Relaxed structures from a DFT study of W at the coincidence interface of Cu(111) with Ru(0001)

They can include metastable forms and reference structures, such as a clean host or a free molecule. Learned potentials proposed many of the starting structures, and made any amorphous part.

A periodic cell (Cu90Ru48W), relaxed in r2SCAN with the first 25 atoms held:
139
Lattice="8.8487 2.1895 0 -6.3205 6.5684 0 0 0 23.3596" pbc="T T T"
Ru 1.865 1.82 19.224
Ru -0.64 2.51 19.224
Ru 6.286 2.876 19.211
Ru 3.736 3.631 19.201
Ru 1.248 4.398 19.211
Ru -1.245 5.075 19.206
Ru 5.706 5.415 19.201
Ru -3.764 5.81 19.211
Ru 3.176 6.228 19.201
Ru -6.305 6.564 19.224
Ru 0.625 6.946 19.206
Ru -1.931 7.631 19.206
Cu 0.414 1.442 21.442
Cu 3.009 1.428 21.478
Cu 5.542 1.465 21.459
Cu 1.751 3.516 21.503
Cu -0.872 3.696 21.478
Cu 6.797 3.752 21.503
Cu 0.398 5.747 21.459
Cu -4.779 5.815 21.503
Cu -2.171 5.871 21.459
Cu 1.633 7.959 21.478
Cu 4.341 3.645 21.597
Cu -3.459 3.742 21.597
Cu 2.886 5.696 21.597
Cu 1.697 0.711 0.175
Cu -2.107 2.898 0.222
Cu 0.407 2.87 0.175
Cu 2.976 2.875 0.219
Cu 5.536 2.87 0.227
Cu 8.032 2.864 0.174
Cu 1.658 5.026 0.232
Cu -3.38 5.118 0.237
Cu -0.863 5.075 0.189
Cu 0.436 7.228 0.188
Cu 2.947 7.241 0.218
Cu -2.079 7.277 0.19
Cu 4.22 5.068 0.28
Cu -0.822 2.113 2.256
Cu 1.702 2.133 2.258
Cu 4.245 2.133 2.27
Cu 6.783 2.112 2.259
Cu -2.092 4.32 2.273
Cu 0.422 4.303 2.265
Cu 2.964 4.311 2.293
Cu 5.506 4.309 2.291
Cu -5.862 6.507 2.257
Cu -3.344 6.531 2.27
Cu -0.818 6.502 2.252
Cu 1.713 6.494 2.267
Cu 4.24 6.514 2.296
Cu 0.466 1.371 4.329
Cu 2.988 1.389 4.332
Cu 5.521 1.37 4.31
Cu -0.81 3.549 4.327
Cu -3.329 3.56 4.345
Cu 1.712 3.563 4.336
Cu 4.25 3.567 4.343
Cu 6.786 3.553 4.331
Cu 0.463 5.748 4.31
Cu -4.583 5.764 4.337
Cu -2.066 5.754 4.321
Cu 2.993 5.755 4.342
Cu 1.738 7.942 4.314
Cu 0.487 7.191 6.349
Cu 1.754 0.633 6.409
Cu -2.055 2.791 6.403
Cu 0.469 2.8 6.405
Cu 2.989 2.828 6.404
Cu 5.523 2.805 6.375
Cu 8.071 2.807 6.393
Cu -3.302 4.997 6.398
Cu -0.782 4.985 6.359
Cu 1.742 5.008 6.388
Cu 4.269 5.005 6.412
Cu -2.052 7.192 6.37
Cu 3.027 7.205 6.384
Cu 4.24 2.057 8.423
Cu 6.791 2.051 8.406
Cu -2.017 4.208 8.45
Cu 0.51 4.247 8.435
Cu -0.757 6.422 8.367
Cu 1.79 6.478 8.406
Cu -0.784 2.034 8.493
Cu 1.746 2.069 8.502
Cu 5.527 4.23 8.473
Cu 3.014 4.282 8.482
Cu -3.28 6.422 8.459
Cu 4.315 6.441 8.483
Cu -5.807 6.457 8.469
Cu 0.585 5.773 10.413
Cu -0.861 7.821 10.406
Cu 2.983 1.205 10.546
Cu 4.217 3.424 10.534
Cu 6.735 3.4 10.527
Cu -0.614 3.507 10.524
Cu -1.897 5.622 10.454
Cu -4.565 5.701 10.543
Cu 1.711 7.969 10.482
Cu 0.483 1.334 10.591
Cu 1.829 3.537 10.562
Cu 3.014 5.801 10.56
W -3.239 3.444 10.787
Ru 1.466 0.377 12.819
Ru -1.023 1.064 12.821
Ru 3.374 2.2 12.823
Ru 0.805 2.899 12.816
Ru -1.676 3.673 12.799
Ru 5.28 3.975 12.783
Ru 2.717 4.694 12.832
Ru 0.184 5.445 12.841
Ru -2.356 6.235 12.824
Ru 4.561 6.594 12.789
Ru 2.099 7.258 12.847
Ru -0.4 8.028 12.837
Ru 4.416 1.095 14.921
Ru 1.888 1.816 14.948
Ru 6.318 2.913 14.947
Ru 3.789 3.646 14.95
Ru 1.251 4.363 14.937
Ru -1.289 5.1 14.934
Ru 0.625 6.918 14.924
Ru 2.526 8.739 14.949
Ru -0.647 2.538 14.956
Ru 5.674 5.457 14.953
Ru -3.802 5.824 14.959
Ru 3.154 6.179 14.973
Ru 3.362 2.173 17.095
Ru 0.832 2.909 17.097
Ru 7.784 3.262 17.113
Ru -1.691 3.632 17.103
Ru 5.255 3.989 17.119
Ru 2.727 4.732 17.127
Ru 0.199 5.464 17.076
Ru -2.316 6.19 17.091
Ru 4.637 6.551 17.117
Ru -4.848 6.919 17.102
Ru 2.096 7.285 17.102
Ru -0.433 8.005 17.076

A periodic cell (Cu90Ru48W), relaxed in r2SCAN with the first 25 atoms held:
139
Lattice="8.8487 2.1895 0 -6.3205 6.5684 0 0 0 23.3596" pbc="T T T"
Ru 1.865 1.82 19.224
Ru -0.64 2.51 19.224
Ru 6.286 2.876 19.211
Ru 3.736 3.631 19.201
Ru 1.248 4.398 19.211
Ru -1.245 5.075 19.206
Ru 5.706 5.415 19.201
Ru -3.764 5.81 19.211
Ru 3.176 6.228 19.201
Ru -6.305 6.564 19.224
Ru 0.625 6.946 19.206
Ru -1.931 7.631 19.206
Cu 0.414 1.442 21.442
Cu 3.009 1.428 21.478
Cu 5.542 1.465 21.459
Cu 1.751 3.516 21.503
Cu -0.872 3.696 21.478
Cu 6.797 3.752 21.503
Cu 0.398 5.747 21.459
Cu -4.779 5.815 21.503
Cu -2.171 5.871 21.459
Cu 1.633 7.959 21.478
Cu 4.341 3.645 21.597
Cu -3.459 3.742 21.597
Cu 2.886 5.696 21.597
Cu 1.709 0.735 0.173
Cu -2.093 2.922 0.219
Cu 0.42 2.895 0.175
Cu 2.989 2.9 0.22
Cu 5.551 2.894 0.228
Cu 8.046 2.889 0.171
Cu -3.367 5.14 0.233
Cu -0.851 5.101 0.19
Cu 1.67 5.051 0.234
Cu -2.065 7.3 0.185
Cu 0.448 7.252 0.189
Cu 2.957 7.264 0.221
Cu 4.232 5.092 0.275
Cu -0.797 2.16 2.256
Cu 1.726 2.18 2.257
Cu 4.272 2.175 2.264
Cu 6.812 2.159 2.255
Cu -2.068 4.364 2.272
Cu 0.446 4.35 2.267
Cu 2.988 4.358 2.292
Cu 5.53 4.357 2.285
Cu -0.795 6.549 2.255
Cu 1.734 6.539 2.272
Cu -5.838 6.554 2.254
Cu -3.318 6.575 2.262
Cu 4.263 6.558 2.292
Cu 0.503 1.442 4.326
Cu 5.565 1.441 4.307
Cu 3.025 1.452 4.322
Cu -3.295 3.627 4.342
Cu -0.774 3.618 4.329
Cu 1.748 3.633 4.336
Cu 4.287 3.629 4.33
Cu 6.822 3.623 4.322
Cu -4.548 5.829 4.329
Cu -2.031 5.82 4.318
Cu 0.493 5.815 4.321
Cu 3.025 5.822 4.343
Cu 1.779 8.01 4.318
Cu 1.801 0.719 6.396
Cu -2.007 2.88 6.4
Cu 0.515 2.898 6.408
Cu 3.037 2.91 6.387
Cu 5.579 2.897 6.369
Cu 8.123 2.904 6.383
Cu -3.259 5.083 6.393
Cu -0.743 5.075 6.374
Cu 1.782 5.096 6.396
Cu 4.312 5.083 6.395
Cu -1.996 7.282 6.353
Cu 0.545 7.285 6.358
Cu 3.077 7.29 6.39
Cu 4.312 2.175 8.397
Cu 6.868 2.185 8.405
Cu -1.967 4.317 8.45
Cu -3.213 6.532 8.439
Cu -0.68 6.545 8.372
Cu 1.858 6.583 8.429
Cu -0.72 2.16 8.491
Cu 1.802 2.182 8.475
Cu 5.58 4.336 8.457
Cu 0.555 4.367 8.467
Cu 3.062 4.37 8.467
Cu 4.366 6.535 8.471
Cu -5.738 6.563 8.473
Cu 5.555 1.44 10.384
Cu -1.809 5.759 10.432
Cu 3.096 1.398 10.477
Cu 4.279 3.591 10.541
Cu 6.799 3.618 10.536
Cu 0.668 5.92 10.456
Cu 1.771 8.112 10.487
Cu 0.531 1.47 10.577
Cu -3.158 3.533 10.56
Cu -0.596 3.647 10.562
Cu 1.849 3.635 10.566
Cu 3.105 5.822 10.559
W -4.418 5.769 10.724
Ru 1.423 0.398 12.778
Ru 3.377 2.209 12.836
Ru 0.81 2.893 12.823
Ru 7.798 3.25 12.831
Ru -1.71 3.62 12.84
Ru 5.285 4.004 12.833
Ru 2.714 4.678 12.839
Ru 0.154 5.424 12.829
Ru -2.351 6.211 12.814
Ru 4.596 6.503 12.766
Ru 2.099 7.233 12.818
Ru -0.403 7.996 12.834
Ru 6.31 2.897 14.933
Ru 1.249 4.36 14.941
Ru -1.294 5.087 14.922
Ru -3.81 5.812 14.944
Ru 0.621 6.906 14.92
Ru -1.915 7.647 14.909
Ru 2.523 8.724 14.948
Ru 1.888 1.817 14.973
Ru -0.645 2.529 14.951
Ru 3.785 3.64 14.961
Ru 5.674 5.446 14.988
Ru 3.157 6.181 14.96
Ru 3.364 2.167 17.109
Ru 0.83 2.906 17.101
Ru 7.783 3.257 17.103
Ru -1.689 3.629 17.108
Ru 5.254 3.981 17.116
Ru 2.724 4.732 17.116
Ru 0.195 5.461 17.07
Ru -2.319 6.187 17.084
Ru 4.636 6.55 17.119
Ru -4.848 6.914 17.101
Ru 2.096 7.279 17.112
Ru -0.434 8 17.071

A periodic cell (Cu90Ru48W), relaxed in r2SCAN with the first 25 atoms held:
139
Lattice="8.8487 2.1895 0 -6.3205 6.5684 0 0 0 23.3596" pbc="T T T"
Ru 1.865 1.82 19.224
Ru -0.64 2.51 19.224
Ru 6.286 2.876 19.211
Ru 3.736 3.631 19.201
Ru 1.248 4.398 19.211
Ru -1.245 5.075 19.206
Ru 5.706 5.415 19.201
Ru -3.764 5.81 19.211
Ru 3.176 6.228 19.201
Ru -6.305 6.564 19.224
Ru 0.625 6.946 19.206
Ru -1.931 7.631 19.206
Cu 0.414 1.442 21.442
Cu 3.009 1.428 21.478
Cu 5.542 1.465 21.459
Cu 1.751 3.516 21.503
Cu -0.872 3.696 21.478
Cu 6.797 3.752 21.503
Cu 0.398 5.747 21.459
Cu -4.779 5.815 21.503
Cu -2.171 5.871 21.459
Cu 1.633 7.959 21.478
Cu 4.341 3.645 21.597
Cu -3.459 3.742 21.597
Cu 2.886 5.696 21.597
Cu 1.683 0.736 0.175
Cu -2.119 2.924 0.218
Cu 0.394 2.896 0.174
Cu 2.964 2.9 0.218
Cu 5.524 2.894 0.231
Cu 8.017 2.889 0.175
Cu -3.394 5.143 0.231
Cu -0.877 5.101 0.187
Cu 1.645 5.054 0.231
Cu -2.092 7.303 0.188
Cu 0.422 7.254 0.188
Cu 2.93 7.267 0.218
Cu 4.208 5.093 0.278
Cu -0.849 2.163 2.254
Cu 1.675 2.183 2.254
Cu 4.219 2.179 2.27
Cu 6.758 2.159 2.263
Cu -2.118 4.368 2.27
Cu 0.396 4.354 2.264
Cu 2.938 4.358 2.287
Cu 5.484 4.358 2.286
Cu 1.684 6.544 2.269
Cu -5.891 6.556 2.255
Cu -3.37 6.577 2.264
Cu -0.845 6.553 2.252
Cu 4.211 6.565 2.287
Cu 0.424 1.446 4.324
Cu 5.483 1.443 4.316
Cu 2.947 1.458 4.324
Cu -3.37 3.634 4.332
Cu -0.848 3.625 4.324
Cu 1.676 3.636 4.331
Cu 4.216 3.637 4.332
Cu 6.75 3.624 4.33
Cu -4.626 5.836 4.33
Cu -2.104 5.827 4.316
Cu 0.42 5.823 4.317
Cu 2.953 5.824 4.332
Cu 1.7 8.013 4.323
Cu 1.692 0.727 6.397
Cu -2.108 2.89 6.385
Cu 0.419 2.901 6.397
Cu 2.945 2.921 6.384
Cu 5.479 2.903 6.38
Cu 8.023 2.903 6.396
Cu -3.359 5.092 6.382
Cu -0.839 5.087 6.369
Cu 1.692 5.102 6.382
Cu 4.219 5.096 6.395
Cu -2.105 7.292 6.367
Cu 0.438 7.288 6.367
Cu 2.974 7.288 6.385
Cu 4.189 2.188 8.424
Cu 6.733 2.188 8.426
Cu -2.09 4.334 8.429
Cu 0.448 4.38 8.429
Cu -3.36 6.534 8.426
Cu -0.831 6.558 8.389
Cu 1.721 6.58 8.428
Cu -0.838 2.174 8.479
Cu 1.693 2.184 8.479
Cu 2.96 4.389 8.461
Cu 5.466 4.358 8.461
Cu 4.241 6.541 8.461
Cu -5.882 6.553 8.479
Cu 5.384 1.441 10.431
Cu -2.028 5.751 10.435
Cu 0.472 5.927 10.44
Cu 2.97 1.316 10.505
Cu -0.727 3.717 10.512
Cu 1.748 3.714 10.527
Cu 6.654 3.654 10.526
Cu -4.586 5.739 10.526
Cu 1.574 8.073 10.509
Cu -3.31 3.592 10.569
Cu 4.15 3.62 10.568
Cu 2.978 5.896 10.571
W 0.427 1.447 10.724
Ru 3.399 2.192 12.822
Ru 0.809 2.912 12.761
Ru 7.799 3.22 12.761
Ru -1.722 3.631 12.823
Ru 5.294 3.998 12.832
Ru 2.734 4.691 12.832
Ru 4.61 6.562 12.832
Ru -4.815 6.929 12.766
Ru 2.114 7.234 12.821
Ru 0.193 5.418 12.854
Ru -2.338 6.204 12.855
Ru -0.389 8.004 12.851
Ru 1.889 1.811 14.939
Ru -0.641 2.525 14.939
Ru -1.273 5.077 14.922
Ru 0.638 6.912 14.922
Ru -1.904 7.649 14.92
Ru 2.532 8.734 14.939
Ru 6.307 2.898 14.973
Ru 3.782 3.635 14.957
Ru 1.267 4.365 14.976
Ru 5.681 5.443 14.956
Ru -3.793 5.808 14.975
Ru 3.166 6.183 14.96
Ru 3.363 2.167 17.103
Ru 0.834 2.903 17.101
Ru 7.789 3.257 17.101
Ru -1.687 3.626 17.104
Ru 5.256 3.986 17.119
Ru 2.731 4.732 17.119
Ru 0.199 5.462 17.078
Ru -2.311 6.184 17.081
Ru 4.639 6.546 17.12
Ru -4.845 6.915 17.101
Ru 2.101 7.282 17.103
Ru -0.43 7.997 17.081

A periodic cell (Cu90Ru48W), relaxed in r2SCAN with the first 25 atoms held:
139
Lattice="8.8487 2.1895 0 -6.3205 6.5684 0 0 0 23.3596" pbc="T T T"
Ru 1.865 1.82 19.224
Ru -0.64 2.51 19.224
Ru 6.286 2.876 19.211
Ru 3.736 3.631 19.201
Ru 1.248 4.398 19.211
Ru -1.245 5.075 19.206
Ru 5.706 5.415 19.201
Ru -3.764 5.81 19.211
Ru 3.176 6.228 19.201
Ru -6.305 6.564 19.224
Ru 0.625 6.946 19.206
Ru -1.931 7.631 19.206
Cu 0.414 1.442 21.442
Cu 3.009 1.428 21.478
Cu 5.542 1.465 21.459
Cu 1.751 3.516 21.503
Cu -0.872 3.696 21.478
Cu 6.797 3.752 21.503
Cu 0.398 5.747 21.459
Cu -4.779 5.815 21.503
Cu -2.171 5.871 21.459
Cu 1.633 7.959 21.478
Cu 4.341 3.645 21.597
Cu -3.459 3.742 21.597
Cu 2.886 5.696 21.597
Cu 1.7 0.757 0.171
Cu -2.102 2.944 0.218
Cu 0.412 2.918 0.176
Cu 2.98 2.924 0.22
Cu 5.544 2.917 0.227
Cu 8.036 2.911 0.174
Cu -0.859 5.123 0.188
Cu 1.659 5.077 0.234
Cu -3.377 5.164 0.228
Cu -2.075 7.325 0.188
Cu 0.438 7.276 0.191
Cu 2.948 7.287 0.22
Cu 4.226 5.115 0.277
Cu -0.816 2.207 2.257
Cu 1.708 2.222 2.253
Cu 4.255 2.224 2.263
Cu 6.793 2.203 2.26
Cu -2.087 4.409 2.268
Cu 0.427 4.397 2.268
Cu 2.968 4.405 2.288
Cu 5.516 4.4 2.289
Cu -5.857 6.598 2.252
Cu -3.338 6.618 2.261
Cu -0.813 6.594 2.255
Cu 1.716 6.585 2.272
Cu 4.246 6.603 2.29
Cu 0.473 1.507 4.324
Cu 3.002 1.52 4.314
Cu 5.535 1.506 4.31
Cu -3.32 3.691 4.339
Cu -0.803 3.688 4.329
Cu 1.722 3.697 4.327
Cu 4.258 3.701 4.33
Cu 6.799 3.686 4.329
Cu -4.578 5.894 4.328
Cu -2.059 5.885 4.317
Cu 0.467 5.883 4.322
Cu 3 5.89 4.342
Cu 1.75 8.076 4.32
Cu -0.759 0.795 6.396
Cu 1.769 0.808 6.38
Cu -2.043 2.964 6.399
Cu 0.481 2.985 6.396
Cu 3.001 3.001 6.382
Cu 5.537 2.987 6.369
Cu -3.297 5.166 6.386
Cu -0.777 5.166 6.375
Cu 1.748 5.183 6.388
Cu 4.275 5.175 6.403
Cu -2.032 7.37 6.357
Cu 0.505 7.373 6.363
Cu 3.036 7.376 6.396
Cu 4.253 2.288 8.403
Cu 6.816 2.299 8.424
Cu -2.007 4.421 8.443
Cu 0.512 4.469 8.447
Cu -3.252 6.631 8.411
Cu -0.734 6.66 8.381
Cu 1.802 6.695 8.447
Cu -0.752 2.264 8.485
Cu 1.764 2.287 8.461
Cu 3.01 4.485 8.47
Cu 5.528 4.457 8.462
Cu 4.315 6.64 8.469
Cu -5.769 6.668 8.475
Cu 5.462 1.585 10.397
Cu -1.9 5.878 10.423
Cu 0.569 5.995 10.446
Cu 3 1.439 10.48
Cu 6.732 3.857 10.522
Cu -4.46 5.878 10.515
Cu 0.546 1.613 10.57
Cu 4.208 3.711 10.55
Cu -3.232 3.755 10.567
Cu -0.644 3.772 10.551
Cu 1.801 3.768 10.562
Cu 3.083 5.959 10.586
W 1.744 8.256 10.681
Ru 7.785 3.248 12.74
Ru 3.393 2.172 12.831
Ru 0.829 2.894 12.827
Ru -1.72 3.597 12.829
Ru 5.282 3.994 12.833
Ru 2.738 4.677 12.844
Ru 0.165 5.381 12.833
Ru -2.365 6.195 12.833
Ru 4.611 6.543 12.846
Ru -4.857 6.923 12.803
Ru 2.094 7.176 12.781
Ru -0.397 7.977 12.83
Ru 1.884 1.797 14.931
Ru 6.323 2.884 14.923
Ru -1.283 5.077 14.919
Ru -3.814 5.81 14.933
Ru 0.629 6.896 14.945
Ru -1.907 7.636 14.924
Ru 2.522 8.724 14.943
Ru -0.642 2.528 14.965
Ru 3.787 3.624 14.953
Ru 1.261 4.354 14.954
Ru 5.677 5.439 14.957
Ru 3.164 6.163 15.008
Ru 3.362 2.162 17.093
Ru 0.835 2.898 17.105
Ru 7.785 3.253 17.098
Ru -1.69 3.624 17.096
Ru 5.257 3.979 17.116
Ru 2.727 4.722 17.122
Ru 0.197 5.454 17.084
Ru -2.319 6.18 17.073
Ru 4.643 6.546 17.126
Ru -4.846 6.911 17.107
Ru 2.099 7.279 17.1
Ru -0.433 7.999 17.086

A periodic cell (Cu90Ru48W), relaxed in r2SCAN with the first 25 atoms held:
139
Lattice="8.8487 2.1895 0 -6.3205 6.5684 0 0 0 23.3596" pbc="T T T"
Ru 1.865 1.82 19.224
Ru -0.64 2.51 19.224
Ru 6.286 2.876 19.211
Ru 3.736 3.631 19.201
Ru 1.248 4.398 19.211
Ru -1.245 5.075 19.206
Ru 5.706 5.415 19.201
Ru -3.764 5.81 19.211
Ru 3.176 6.228 19.201
Ru -6.305 6.564 19.224
Ru 0.625 6.946 19.206
Ru -1.931 7.631 19.206
Cu 0.414 1.442 21.442
Cu 3.009 1.428 21.478
Cu 5.542 1.465 21.459
Cu 1.751 3.516 21.503
Cu -0.872 3.696 21.478
Cu 6.797 3.752 21.503
Cu 0.398 5.747 21.459
Cu -4.779 5.815 21.503
Cu -2.171 5.871 21.459
Cu 1.633 7.959 21.478
Cu 4.341 3.645 21.597
Cu -3.459 3.742 21.597
Cu 2.886 5.696 21.597
Cu 1.671 0.759 0.172
Cu -2.133 2.945 0.217
Cu 0.382 2.918 0.175
Cu 2.951 2.924 0.219
Cu 5.512 2.916 0.235
Cu 8.005 2.912 0.176
Cu -0.89 5.124 0.188
Cu 1.632 5.078 0.231
Cu -3.409 5.165 0.228
Cu -2.105 7.325 0.189
Cu 0.409 7.276 0.19
Cu 2.917 7.289 0.22
Cu 4.196 5.115 0.277
Cu -0.875 2.208 2.254
Cu 1.651 2.224 2.255
Cu 4.196 2.223 2.27
Cu 6.736 2.201 2.266
Cu -2.145 4.411 2.268
Cu 0.372 4.398 2.263
Cu 2.914 4.404 2.288
Cu 5.458 4.401 2.291
Cu -5.913 6.599 2.255
Cu -3.395 6.619 2.261
Cu -0.869 6.596 2.256
Cu 1.659 6.586 2.273
Cu 4.187 6.604 2.289
Cu 0.384 1.512 4.319
Cu 2.912 1.518 4.32
Cu 5.448 1.505 4.319
Cu -3.405 3.695 4.339
Cu -0.887 3.692 4.324
Cu 1.64 3.701 4.329
Cu 4.177 3.698 4.338
Cu 6.711 3.685 4.33
Cu -4.66 5.896 4.329
Cu -2.142 5.889 4.317
Cu 0.385 5.885 4.32
Cu 2.917 5.888 4.341
Cu 1.668 8.075 4.324
Cu 1.642 0.814 6.384
Cu -2.153 2.968 6.39
Cu 0.364 2.995 6.391
Cu 2.888 2.999 6.385
Cu 5.431 2.977 6.386
Cu 7.972 2.985 6.39
Cu -3.403 5.174 6.388
Cu -0.887 5.176 6.377
Cu 1.645 5.188 6.39
Cu 4.175 5.172 6.402
Cu -2.154 7.368 6.368
Cu 0.394 7.369 6.369
Cu 2.932 7.375 6.394
Cu 4.107 2.283 8.415
Cu 6.696 2.281 8.435
Cu -2.141 4.429 8.441
Cu 0.385 4.502 8.442
Cu -3.43 6.647 8.435
Cu -0.89 6.675 8.409
Cu 1.684 6.692 8.438
Cu 0.382 0.101 8.465
Cu -0.895 2.261 8.471
Cu 1.597 2.31 8.457
Cu 5.414 4.422 8.466
Cu 2.895 4.485 8.469
Cu 4.195 6.632 8.46
Cu 5.308 1.659 10.422
Cu 2.775 1.505 10.481
Cu -3.371 3.653 10.536
Cu -0.742 3.748 10.505
Cu -4.727 5.843 10.508
Cu 0.435 6.101 10.454
Cu 1.57 8.23 10.539
Cu 0.362 1.536 10.576
Cu 4.074 3.739 10.569
Cu 1.655 3.812 10.552
Cu 6.671 3.779 10.553
W -2.124 5.891 10.642
Cu 2.915 5.971 10.573
Ru 3.424 2.166 12.819
Ru 0.839 2.862 12.804
Ru 7.816 3.237 12.807
Ru -1.723 3.61 12.808
Ru 5.293 3.984 12.813
Ru 2.745 4.688 12.827
Ru 0.188 5.383 12.816
Ru 4.621 6.572 12.812
Ru -4.833 6.923 12.806
Ru 2.116 7.235 12.807
Ru -0.383 7.968 12.817
Ru -2.32 6.186 12.934
Ru 1.903 1.798 14.941
Ru -0.632 2.52 14.93
Ru 6.323 2.888 14.923
Ru 3.795 3.624 14.944
Ru 1.27 4.341 14.941
Ru 5.679 5.442 14.942
Ru 3.164 6.169 14.948
Ru 0.637 6.889 14.918
Ru 2.533 8.722 14.924
Ru -1.258 5.058 14.972
Ru -3.809 5.803 14.992
Ru -1.887 7.654 14.981
Ru 3.363 2.169 17.109
Ru 0.837 2.897 17.097
Ru 7.79 3.252 17.09
Ru -1.688 3.612 17.104
Ru 5.261 3.98 17.108
Ru 2.733 4.726 17.112
Ru 0.212 5.454 17.086
Ru -2.311 6.179 17.086
Ru 4.64 6.535 17.125
Ru -4.849 6.915 17.108
Ru 2.104 7.276 17.091
Ru -0.415 7.998 17.085

A periodic cell (Cu90Ru48W), relaxed in r2SCAN with the first 25 atoms held:
139
Lattice="8.8487 2.1895 0 -6.3205 6.5684 0 0 0 23.3596" pbc="T T T"
Ru 1.865 1.82 19.224
Ru -0.64 2.51 19.224
Ru 6.286 2.876 19.211
Ru 3.736 3.631 19.201
Ru 1.248 4.398 19.211
Ru -1.245 5.075 19.206
Ru 5.706 5.415 19.201
Ru -3.764 5.81 19.211
Ru 3.176 6.228 19.201
Ru -6.305 6.564 19.224
Ru 0.625 6.946 19.206
Ru -1.931 7.631 19.206
Cu 0.414 1.442 21.442
Cu 3.009 1.428 21.478
Cu 5.542 1.465 21.459
Cu 1.751 3.516 21.503
Cu -0.872 3.696 21.478
Cu 6.797 3.752 21.503
Cu 0.398 5.747 21.459
Cu -4.779 5.815 21.503
Cu -2.171 5.871 21.459
Cu 1.633 7.959 21.478
Cu 4.341 3.645 21.597
Cu -3.459 3.742 21.597
Cu 2.886 5.696 21.597
Cu 1.681 0.739 0.172
Cu -2.122 2.925 0.22
Cu 0.391 2.899 0.173
Cu 2.961 2.9 0.215
Cu 5.525 2.898 0.227
Cu 8.015 2.892 0.173
Cu -3.397 5.145 0.23
Cu -0.88 5.104 0.187
Cu 1.641 5.056 0.232
Cu -2.094 7.304 0.19
Cu 0.418 7.256 0.188
Cu 2.928 7.268 0.218
Cu 4.203 5.098 0.273
Cu -5.894 6.561 2.249
Cu -0.855 2.17 2.254
Cu 1.671 2.187 2.252
Cu 4.222 2.188 2.262
Cu 6.755 2.165 2.26
Cu -2.123 4.374 2.271
Cu 0.39 4.36 2.265
Cu 2.933 4.358 2.283
Cu 5.471 4.366 2.283
Cu 1.679 6.546 2.267
Cu -3.374 6.582 2.261
Cu -0.85 6.557 2.256
Cu 4.208 6.567 2.288
Cu 0.415 1.453 4.316
Cu 2.949 1.467 4.308
Cu 5.481 1.452 4.316
Cu -3.38 3.642 4.341
Cu -0.86 3.632 4.33
Cu 1.666 3.639 4.33
Cu 4.205 3.642 4.339
Cu 6.732 3.637 4.318
Cu -4.633 5.84 4.322
Cu -2.113 5.836 4.321
Cu 0.414 5.827 4.321
Cu 2.944 5.822 4.325
Cu 1.692 8.018 4.314
Cu 1.7 0.741 6.377
Cu -2.124 2.902 6.395
Cu 0.404 2.91 6.399
Cu 2.932 2.927 6.387
Cu 5.465 2.914 6.386
Cu 7.996 2.921 6.379
Cu -3.37 5.102 6.389
Cu -0.85 5.096 6.375
Cu 1.674 5.098 6.385
Cu 4.205 5.097 6.401
Cu -2.104 7.303 6.364
Cu 0.427 7.297 6.366
Cu 2.961 7.281 6.372
Cu 4.153 2.205 8.431
Cu -2.1 4.344 8.437
Cu 0.414 4.388 8.45
Cu -3.328 6.565 8.442
Cu -0.837 6.567 8.392
Cu 1.699 6.555 8.434
Cu -0.882 2.194 8.494
Cu 1.666 2.242 8.486
Cu 6.691 2.175 8.452
Cu 5.454 4.348 8.477
Cu 2.943 4.407 8.477
Cu 4.261 6.535 8.482
W -5.885 6.563 8.501
Cu 5.304 1.453 10.447
Cu -2.029 5.735 10.438
Cu 0.457 5.968 10.449
Cu 2.853 1.355 10.524
Cu -0.715 3.667 10.538
Cu 0.398 1.47 10.615
Cu -3.31 3.595 10.579
Cu 4.128 3.636 10.571
Cu 1.716 3.719 10.563
Cu 6.664 3.665 10.566
Cu -4.583 5.764 10.583
Cu 2.954 5.926 10.582
Cu 1.565 8.139 10.572
Ru 1.472 0.367 12.822
Ru 3.401 2.189 12.823
Ru 0.826 2.883 12.824
Ru 7.819 3.247 12.825
Ru -1.719 3.629 12.829
Ru 5.291 4 12.828
Ru 2.743 4.694 12.828
Ru 0.19 5.406 12.838
Ru -2.34 6.215 12.84
Ru 4.61 6.554 12.841
Ru 2.116 7.24 12.841
Ru -0.371 8 12.835
Ru 1.898 1.811 14.939
Ru -0.638 2.53 14.942
Ru 6.316 2.897 14.939
Ru 1.265 4.355 14.945
Ru -1.276 5.085 14.923
Ru -3.797 5.815 14.94
Ru 0.636 6.904 14.922
Ru -1.897 7.649 14.923
Ru 2.529 8.731 14.948
Ru 3.791 3.633 14.964
Ru 5.677 5.448 14.958
Ru 3.165 6.174 14.971
Ru 3.365 2.166 17.101
Ru 0.836 2.902 17.098
Ru 7.788 3.258 17.098
Ru -1.687 3.627 17.1
Ru 5.259 3.984 17.118
Ru 2.728 4.73 17.119
Ru 0.2 5.458 17.077
Ru -2.313 6.185 17.08
Ru 4.641 6.549 17.118
Ru -4.843 6.915 17.1
Ru 2.101 7.28 17.101
Ru -0.428 8 17.078
